Calculated properties

[r2SCAN ΔSCF] amorphous InGaZnO4 with a low mass density of 5.24 g cm⁻³, O atom (of a hydroxyl; neighbours In at 2.02 Å (which has 4 O), In at 2.12 Å (5 O); H at 0.996 Å; 1.0 Å from the defect) at interstitial H (charge +1; as a hydroxyl; nearest metals Zn at 2.4 Å, In at 2.5 Å, In at 2.7 Å, In at 2.7 Å and Zn at 3.6 Å) (remark: a learned potential made the glass; without the cell's charged background, about 0.2 eV higher per unit of positive charge): O 1s core-level binding energy shift relative to the O average in the defect-free film = 0.92 eV
[HSE06-D3//r2SCAN+rVV10] AlCl3 on low-cristobalite SiO2(101) with OSiMe3 and OH densities of 2.4 and 2.4 per nm², respectively, undissociated, 0.61 molecules/nm² (remark: not checked against measurements; distant slab atoms move, so it may depend on the cell's size; one of several forms of this termination; counts from the monomer, though the vapour can be largely dimers): E_ad (negative values indicate attraction to the surface) = -1.65 eV